Q: What does r2SCAN on r2SCAN+rVV10 geometries give for a surface Al atom (bonded to 3 O, and to N of the adsorbate; 0.3 Å above the adsorbate-free surface's top heavy atom; one of 3 alike) beside intact adsorbed Zr(NMe2)4 on bare, unpassivated (0001) surface of the α polymorph of Al2O3 (θ = 0.73 nm⁻²)?
A: The ground-state partial charge on Al from Bader analysis is 2.46 e, the QTAIM charge of Al in the presence of the core hole, including the hole's charge is 2.92 e and the max–min spread in initial-state Al 2p3/2 chemical shifts among like atoms is 0.06 eV.

Task: estimate the LAK on r2SCAN geometries result for an O atom (neighbours Ga at 1.86 Å (which has 4 O), Ga at 1.93 Å (3 O), Ga at 1.96 Å (6 O); 3.17 Å from the defect) at interstitial H (charge 0; as a hydroxyl; nearest metals Ga at 2.4 Å, Ga at 2.6 Å, Ga at 2.6 Å, Ga at 3.2 Å and Ga at 3.2 Å) in amorphous Ga2O3 (remark: not checked against measurements; a learned potential made the glass; this form is never the stable one in HSE06).
Answer: ¹⁷O Fermi contact term -124 MHz, principal value of A(¹⁷O) with the smallest magnitude -113 MHz, ¹⁷O hyperfine tensor eigenvalue of second-largest magnitude -113 MHz and principal value of A(¹⁷O) with the largest magnitude -145 MHz

Q: What does ωB97M-V/C-PCM//B3LYP-D4 give for the cleavage of the Si-N bond in Si(NH2)2F-NHSiH3 (a Si3N4 model cluster) by aqueous F⁻ (2 additional explicit water molecules, 1 M etchant, associative mechanism) (remark: this method missed its lab check)?
A: The free energy of adduct intermediate IM3 with respect to the isolated reactants at 25 °C is 16.7 kJ mol⁻¹, the ΔG_IM4 relative to the sum of the isolated reactants (adduct, T = 25 °C) is 59.6 kJ mol⁻¹, the Gibbs energy of the fifth transition state relative to the separated reactants (Si-N breaks and H transfer, 25 °C) is 58.9 kJ/mol and the relative free energy of the product complex (PC) at 25 °C, with the sum of the isolated reactants set to zero is -28.4 kJ mol⁻¹.

Q: What does r2SCAN+rVV10 give for the etch step (*O)3Si(CH3) + HCl(g) → (*O)2SiCl(CH3) + *OH (HCl breaking the Si-O back bond) on a-SiO2 with Si-CH3 species at an areal density of 4.1 nm⁻² (at the Si atom initially coordinated to three O at 1.62, 1.64 and 1.67 Å and one C at 1.85 Å, breaking the 1.62 Å bond, 1.45 nm² supercell) (remark: one patch of a glass that a learned potential made; one site of one small amorphous model)?
A: The ΔZPE for reactant adsorption is 0.05 eV.

Task: estimate the HSE06 + one-dimensional multiphonon theory result for Os(Ga) in IGZO [P2/m, no. 10] (ordered cations, spin moment of 2 μB in the +3 charge state and 1 μB in the +2 charge state) (remark: the carrier changes its orbital on the way; other routes probably dominate; the repulsion is overstated; such values missed their lab check badly, and real capture can be far faster).
Answer: direct nonradiative multiphonon hole capture cross section at T = 300 K, initial charge state +2 1.5e-22 cm², direct nonradiative multiphonon hole capture cross section at T = 150 K, initial charge state +2 2.7e-24 cm², direct nonradiative multiphonon hole capture cross section at T = 450 K, initial charge state +2 9.3e-22 cm², direct multiphonon hole capture coefficient at 300 K for the defect in charge state +2 1.2e-15 cm³/s and activation energy of the hole capture cross section near 300 K for charge state +2 0.13 eV

Task: estimate the HSE06 result for an As dangling bond (backed by one Al, one Ga and one In) with added F near the interface of Al2O3 on As-terminated In0.5Ga0.5As(001) (1.1 Å deep in In0.5Ga0.5As, interface 1, top As-terminated In0.5Ga0.5As(001)/Al2O3 interface) (remark: one site in one model; the site was built around H, so may be tight; a lower structure may be missing; the passivant doesn't stay bonded at the defect; the defect moves or rebonds away from this site; not checked against measurements).
Answer: defect passivation energy with a reservoir of F2 molecules and a mid-gap Fermi level in In0.5Ga0.5As (negative for an exothermic reaction) -4.29 eV and passivation reaction energy (negative if exothermic) from HF, releasing 1/2 H2 (Fermi level at mid-gap of In0.5Ga0.5As) -1.38 eV

Q: What does r2SCAN+rVV10 give for the reaction Si2H6(g) + H* → SiH3* + SiH4(g) (exchange with a surface group; the molecule's Si atom gives one of its own H atoms to the leaving group, and takes the surface's) at a surface Si atom that is rebonded to a step on H-covered Si(001)-2×1 with rebonded SB steps (4.73 nm² cell)?
A: The lower bound on the magnitude of the imaginary frequency at the transition state is 47 1/cm.

Q: What does r2SCAN-D4//ωB97X-D3(BJ) give for gaseous Ta(OEt)5 (name: pentaethoxotantalum) (remark: not checked against measurements)?
A: The vertical IE is 8.50 eV and the adiabatic ionization energy (AIE) is 7.83 eV.

Task: estimate the RPBE on rescaled PBEsol geometries result for adsorbed atomic F on the (0001) surface of Ru [P63/mmc] (unreconstructed, with the B step (close-packed, with a triangular microfacet), on the vicinal (01-19) surface with terraces 10.5 Å wide on average, between A and B steps in turn, one F per 8.1 Å of step, with F at the step, bonded to 2 Ru of the step's edge) (remark: not checked against measurements).
Answer: E − E(most stable terrace site) -0.45 eV

Task: estimate the scalar-relativistic r2SCAN result for an isolated pair of neutral N and Cs atoms (lowest electronic state found, positive if the Cs end is positive).
Answer: dipole moment at R = 0.2 Å 3.29 D, dipole moment at R = 0.25 Å 2.88 D, dipole moment at R = 0.3 Å 5.19 D, dipole moment at R = 0.35 Å 4.26 D, dipole moment at R = 0.4 Å 3.73 D and dipole moment at R = 0.45 Å 3.59 D

Q: What does HSE06 give for (Sn_MoV_S) pair in suspended monolayer 2H-MoS2 (remark: may be a broken-symmetry spin state; such sites, shapes and spins missed their lab check)?
A: The overall spin moment when the charge is +1 is 1 μB.

Q: What does ωB97M-V without VV10//ωB97X-D3(BJ) give for gaseous Pd(allyl)F (name: (allyl)fluoropalladium) (remark: not checked against measurements)?
A: The α_iso (static, electronic) is 9.68 Å³.

Q: What does transition-state theory on r2SCAN+rVV10 (no better than guessing on published processes) give for the initial uptake of tricarbonyl(trimethylenemethane)ruthenium after the inhibitor bis(dimethylamino)dimethylsilane (100 Pa; a layer with a one-molecule gap in each cell wherever it stays, which leaves SiOCH with none) on clean Pt(111) vs. SiOCH modelled as methylated a-SiO2 with 2.8 Si-CH3/nm² and 1.4 OH/nm² (at 10 Pa precursor) (remark: this method missed its lab check on sticking probabilities; first steps on ideal surfaces, not a film's selectivity; one patch of a glass that a learned potential made; the limits are for a further step that takes 1 s or no time; the slab may have a lower form; this approach missed its lab check on selectivity; uptake on Pt(111) may be too high; uptake on SiOCH may be too low)?
A: The log10 uptake-rate ratio, Pt(111) over SiOCH, at 250 °C (lower bound) is 9.7, the log10 uptake-rate ratio, Pt(111) over SiOCH, at 350 °C (lower bound) is 8.9, the log10(uptake rate on Pt(111) / uptake rate on SiOCH) at 250 °C, upper limit is 11.1 and the log10(uptake rate on Pt(111) / uptake rate on SiOCH) at 350 °C, upper limit is 12.2.

Task: estimate the PBE0-D3(BJ)//ωB97X-D3(BJ) result for the gas-phase dissociative electron attachment e⁻ + Ti(OiPr) → Ti + OiPr⁻ (remark: not checked against measurements; a ground state's spin is unsure).
Answer: thermochemical threshold at 0 K 2.58 eV

Task: estimate the one-shot HSE06 on r2SCAN+rVV10 orbitals and geometries result for a slab model of the orthorhombic Pca21 Hf0.5Zr0.5O2 (011) surface (free-standing, 8 cation layers) (c-axis polarization, alternating hafnium and zirconium planes, HF uptake of 1 per 37 Å² per side) (remark: not checked against measurements).
Answer: bulk energy of the parent phase with respect to monoclinic P21/c bulk 66.1 meV per cation

Q: What does PBE0-D3(BJ)//ωB97X-D3(BJ) give for Zn(C2H5)2 + HI → Zn(C2H5)I + C2H6 (gas-phase protonolysis) (remark: the same calculation in ωB97M-V missed its lab check on activation energies)?
A: The ΔH‡(298 K) relative to separated reactants on the singlet surface is 1.0 kJ mol⁻¹.

Task: estimate the DLPNO-CCSD(T)/CBS//B3LYP-D4 plus ωB97M-V/SMD solvation result for the cleavage of the Si–N bond of the silicon nitride cluster model Si(NHSiH3)2(NH2)-NH2 by HF in aqueous solution (3 additional explicit water molecules, 1 M etchant, associative mechanism) (remark: this method missed its lab check).
Answer: G_rel of the reactant complex (RC) at 25 °C, with the infinitely separated reactants set to zero 6.2 kJ mol⁻¹, G_rel of the 1st TS (forming Si–F bond, 25 °C, zero at separated reactants) 19.5 kJ mol⁻¹, ΔG for forming the first intermediate, an adduct, from the separate reactants at 25 °C -44.3 kJ mol⁻¹, G(INT2, adduct) − G(separated reactants) at 25 °C -44.1 kJ mol⁻¹, Gibbs free energy of TS2 (Si–N bond cleavage) relative to the separated reactants at 25 °C -23.4 kJ mol⁻¹ and relative free energy of the product complex (PC) at 25 °C, with the sum of the isolated reactants set to zero -89.2 kJ mol⁻¹

Q: What does rev-vdW-DF2 give for cyclo[C(CCH2)CHCH(O)CHCHCH]* + O* → cyclo[C(CCH)CHCH(O)CHCHCH]* + OH* on Mo(111)?
A: The carbon-hydrogen distance in the activated complex (bond being broken) is 1.42 Å, the d_TS(H-O), forming bond is 1.30 Å, the magnitude of the imaginary vibrational wavenumber at the saddle point, slab kept rigid is 1434 1/cm, the net Bader charge of the adsorbate at the transition state is -3.21 e and the ZPE difference between transition state and initial state is -0.19 eV.

Task: estimate the r2SCAN + a Boltzmann size-effect model result for Nb2B3 [Cmcm, no. 63] ((100) single crystal, in-plane transport perpendicular to [001], fully diffuse surface scattering (p = 0)) (remark: not checked against measurements; its bulk resistivity comes from a calculation that missed its lab check).
Answer: 295 K resistivity of a square nanowire, 5 nm × 5 nm cross-section 46.7 micro-ohm cm, 295 K resistivity of a square nanowire, 10 nm × 10 nm cross-section 31.4 micro-ohm cm and 295 K resistivity of a square nanowire, 20 nm × 20 nm cross-section 23.7 micro-ohm cm

Task: estimate the HSE06 on r2SCAN+rVV10 geometries result for tetragonal (P42/nmc) Hf0.5Zr0.5O2 with Sc on 6.25% of the cation sites and compensating vacancies on 1.56% of the O sites (clamped to the polar phase's (001) plane at -2% biaxial strain, in its own lowest orientation, one quasi-random Hf15Zr15Sc2O63 cell) (remark: the same calculation in r2SCAN+rVV10 missed its lab check).
Answer: energy referenced to the polar Pca21 film 25.7 meV per formula unit

Q: What does rev-vdW-DF2//r2SCAN+rVV10 give for the reaction Ru(EtCp)2 → Ru(EtCp)* + EtCp* (Ru(EtCp)2 = bis(ethylcyclopentadienyl)ruthenium) at a full inhibitor layer of butanethiol (bound by BuSH → C4H9S* + ½ H2; 6.1 per nm²), less one molecule per cell, on clean (0001) surface of cobalt (1.47 nm² supercell) (remark: not checked against measurements; a structure isn't fully relaxed; a surface atom is drawn up, over an unknown barrier; an inhibitor lifts off the surface, over an unknown barrier; from a constrained structure, not a true saddle; includes a rearrangement of the surface; the inhibitors move aside, over an unknown barrier)?
A: The apparent barrier (transition state vs. separated reactants) is 4.85 eV, the surface reaction barrier starting from the adsorbed state is 5.35 eV and the increase in TS energy caused by the inhibitor, relative to the uninhibited surface, each at its best site is 5.24 eV.

Task: estimate the r2SCAN result for an In atom (bonded to 6 O; 3.96 Å from the defect) at an O vacancy (charge 0; the missing O was bonded to 1 In and 2 Ga; nearest metals Ga at 1.6 Å, Ga at 1.8 Å, In at 2.2 Å, Ga at 3.2 Å and Ga at 3.5 Å) in amorphous In-Ga oxide (In:Ga = 1:2) (remark: not checked against measurements; a learned potential made the glass; with the core hole its sign may differ).
Answer: initial-state chemical shift of the In 1s binding energy from its mean in the defect-free film -0.29 eV and initial-state In 1s core-level binding energy shift relative to the same atom in the defect-free structure -0.10 eV

Task: estimate the PBEsol result for Al0.75Sc0.25N (wurtzite), Y content 8.33% of cation sites ((0001) film, equibiaxial strain -1%, one SQS realization (Al32Sc12Y4N48), single polarization domain) (remark: not checked against measurements).
Answer: second-order elastic constant C11 284 GPa, second-order elastic constant C12 153 GPa, second-order elastic constant C13 128 GPa, second-order elastic constant C33 220 GPa and second-order elastic constant C44 83 GPa

Task: estimate the ωB97M-V/SMD//B3LYP-D4 result for the second transition state in the aqueous cleavage of the Sn-O bond of Sn(OH)3-OSn(OH)3 (a cluster model of SnO2) by HO2⁻ (keeping its O-O bond) (3 further explicit waters, etchant at 1 mol/L, a path on which the metal first binds the new group; at this point: 2 H transfers).
Answer: WBI of the Sn–O bond to the leaving group 0.31, central Sn atomic charge (IAO) 1.91 e and IAO charge on the leaving O -0.86 e